With ωB97X-D3(BJ), we obtain for gaseous ScCl2(NEt2) (name: dichloro(diethylamido)scandium) a Sc-Cl distance (center to ligand) of 2.318 Å, a Sc-N distance of 1.940 Å, a Cl-Sc-Cl angle of 124 degrees and a Cl-Sc-N angle of 117 degrees. Calculations on the gas-phase protolysis Sc(OH)Cl2 + H2O → Sc(OH)2Cl + HCl with ωB97X-D3(BJ) yield a Sc-Cl distance (reacting bond in the first reactant) of 2.30 Å, a Sc-Cl Mayer bond order (reacting bond in the first reactant) of 1.01, a Hirshfeld charge on the Sc in the first reactant of 0.76 e, a H-O distance (reacting bond in the second reactant) of 0.96 Å and a H-O Mayer bond order (reacting bond in the second reactant) of 1.00. Calculations on an intermediate of the gas-phase ligand exchange ScCp2Cl + Zn(C2H5)2 → Sc(C2H5)Cp2 + Zn(C2H5)Cl (singlet, with both the old and the new bonds, off the path) with ωB97X-D3(BJ) yield a Sc-Cl distance (bond that the reaction breaks) of 2.50 Å, a Sc-Cl Mayer bond order (bond that the reaction breaks) of 0.66, a Zn-C distance (bond that the reaction breaks) of 2.06 Å, a Zn-C Mayer bond order (bond that the reaction breaks) of 0.67, a Sc-C distance (bond that the reaction forms) of 2.51 Å and a Sc-C Mayer bond order (bond that the reaction forms) of 0.41.